At the r2SCAN+rVV10 level, Ca-doped polar orthorhombic ZrO₂ (Pca2₁) with Ca on 3.12% of cation sites and charge-compensating vacancies on 1.56% of O sites ((001) layer under equibiaxial strain of +2%, one Zr₃₁CaO₆₃ special quasi-random cell, domain-wall-free polarization reversal through the tetragonal phase) (remark: not checked against measurements; the tetragonal structure is no minimum here, so the path may pass by others) shows a switching barrier of 31.0 meV per formula unit, an energy of the reversed state relative to the start, with the dopants left in place of 10.3 meV per formula unit and a spontaneous polarization (half the charge switched along c) of 41.3 μC/cm².
According to HSE06 on r2SCAN+rVV10 geometries, the polar Pca2₁ phase of HfO₂ with 12.5 cat.% Sc and F on 6.25% of anion sites (stress-free, one Hf₂₈Sc₄O₆₀F₄ SQS, most favourable unconstrained ferroelectric reversal path identified in a cell of 32 f.u.) (remark: not checked against measurements) has a switching barrier of 57.2 meV per formula unit.